Calculated properties

According to TASK, LiCdSeCl (space group R3m) has an effective mass of electrons of 0.26 m_e. At the SCAN+rVV10 level, Sc2MgO4 (space group R3m) shows an E_f of -3.60 eV/atom. At the DFT-r2SCAN level, Rh3Co2 (space group I4/mmm) shows a magnetization M of 1.39 Bohr magnetons per atom. At the DFT-r2SCAN level, MoCo (space group P4/mmm) (-1% biaxial strain in the (001) plane) shows a lowest zone-centre optic mode frequency (negative when imaginary) of 180.8 1/cm. At the r²SCAN+SOC level, RbIn2IBr2 (space group I4/mmm) shows a calculated band gap E_g of 2.20 eV. According to vdW-DF-cx, Cd5SSe3Te (space group I4mm) has a cell volume per atom of 23.0 Å³ per atom. At the DFT-r2SCAN level, Zr4V3CrGe4 (space group C2/m) shows an average bond length from V to its 8 closest atoms of 2.622 Å and an average bond length from Cr to its 8 closest atoms of 2.615 Å. At the DFT-r2SCAN level, Ba3Zr2PbO9 (space group P-3m1) (-2.25% biaxial strain in the (0001) plane) shows a lowest zone-centre optic mode frequency (negative when imaginary) of 75.52 1/cm, an average ε_∞ of 4.598, a static refractive index n(0) averaged over directions of 2.144 and a birefringence n_∥ − n_⊥ relative to the optic axis of 0.026. At the PBEsol+SOC level, Ta2FeZn3 (space group R-3m) (remark: not the ground state) shows a near-Fermi-level density of states (DOS, window half-width ≈ 0.4 eV) of 0.879 states/eV per atom, a largest single-site spin moment (m_max) of 1.321 Bohr magnetons and a max. abs. orbital moment on a single atom of 0.051 Bohr magnetons. At the DFT-r2SCAN level, MgSn2Te3 (space group P-3m1) shows a near-Fermi-level density of states (DOS, window half-width ≈ 0.2 eV) of 0.015 states/eV per atom. According to DFT-PBEsol, Sr3La4O9 (space group R32) has a cell volume per atom of 18.2 Å³ per atom. According to PET-MAD-S 1.6 (machine-learned potential), Ra2CdSeO6 (space group Fm-3m) (on the lattice of Ra2ZnSeO6) has a lowest zone-centre optic mode frequency (negative when imaginary) of 109.2 1/cm. At the DFT (LDA) level, NaGaSnO4 (space group I-4) (remark: doubtful: it relaxed to a cell whose proportions differ from the given one's by over 8%; without LO-TO splitting) shows a highest optical phonon frequency at Γ of 726 1/cm. According to r²SCAN+SOC, GaAl3P3As (space group Pm) has a calculated band gap E_g of 1.68 eV. At the BLYP level, HfTiAg (space group P4/nmm) shows a near-Fermi-level density of states (DOS, window half-width ≈ 0.2 eV) of 0.764 states/eV per atom. According to SG4, HfPtNiZn (space group Imm2) has a cell volume per atom of 14.8 Å³ per atom. At the DFT-PBEsol level, LuGaO3 (space group R-3c) shows an effective mass of electrons of 0.37 m_e. According to DFT-r2SCAN, ordered Mg0.5Zn0.5S (space group Pna21) (+0.5% biaxial strain in the (001) plane) has an E_strain of 0.411 meV atom⁻¹ and an average in-plane stress (tensile positive) of 0.617 GPa. At the HSE12 level, YInCO (space group R-3m) shows a cell volume per atom of 15.5 Å³ per atom. At the DFT-HSE06 level, K2Na2SnO4 (space group C2/m) (on the lattice of K2Na2PbO4) (remark: without LO-TO splitting) shows a highest optical phonon frequency at Γ of 516 1/cm. According to r²SCAN+rVV10, Sc2Ti3N4 (space group P-3m1) (on the lattice of Sc2Hf3N4) has a calculated band gap E_g of 0.00 eV. According to r²SCAN+D3(BJ), BaBi2S2O4 (space group C2) has a calculated band gap E_g of 1.39 eV. According to DFT-HSE06, ZrVRu2 (space group P4/mmm) has an E_f of -0.57 eV/atom. According to r²SCAN+SOC, Nb2Ge3 (space group I4/mmm) has an E_f of -0.17 eV/atom.